Within HSE06 hybrid DFT, the Ba2 H6 Os1(111) surface (Fm-3m) (4.6 Å film) is found to have a valence band maximum below the vacuum level of 3.13 eV. Within rev-vdW-DF2, Ge1 S7 Ta4 (R3m) (middle pair) is found to have a N(E) within ~0.4 eV of E_F of 0.565 states/eV per atom. Within r2SCAN+D3(BJ), In1 Se1 (Cm) is found to have a lattice parameter along the a axis of 6.968 Å, a unit cell dimension b of 4.024 Å, a unit-cell edge length c of 8.749 Å, a calculated density of 5.443 g cm⁻³, an avg. NN distance r_NN of 2.644 Å and a mean nearest-neighbour (NN) distance of indium for a coordination number of 4 of 2.680 Å. As measured, In1 Se1 (phase not stated) has a density of 5.55 g/cm³. Within PET-OMat-S (machine-learned potential), Se-site W (W_Se) in Cl6 Rb2 Se1 (Fm-3m) (1 in 4) is found to have a substitutional energy of -2.36 eV. Hf2 Rh1 (Fd-3m) was studied in vdW-DF-cx, where its N(E) within ~0.4 eV of E_F equals 0.915 states/eV per atom. The (100) surface of Pd8SbSe2 (C2/m) (7.0 Å film) was studied in DFT (PBEsol), where its N(E) within ~0.2 eV of E_F equals 0.438 states/eV per atom. The (10-10) surface of ZrAgAl (P-62m) (5.9 Å film) was studied in r2SCAN+SOC (remark: doubtful: it includes the strain energy of another functional's geometry), where its surface energy γ equals 1.94 J/m^2. Ti8FeCo7 (I4/mmm) (close pair) was studied in r2SCAN meta-GGA, where its shortest Fe···Fe pair distance d_min equals 2.996 Å.